{"formula": "Lu2 Na1 Nb1 O6", "sg": "P2_1", "xc": "hybrid DFT (HSE06)", "calculated VBM–CBM gap [eV]": 5.51}